We ran r2SCAN on N-doped InP (F-43m, 6.25% of P sites substituted, 1.2×10²¹ cm⁻³) (r2SCAN+rVV10 cell dimensions of the dopant-free crystal, periodic dopants in the neutral charge state, local point group -43m) (remark: not checked against measurements) and found that its mean nearest-neighbor distance of N is 2.252 Å, its displacement of N from the lattice site is 0.00 Å and its mean nearest-neighbor distance of the replaced atom in the undoped host is 2.549 Å.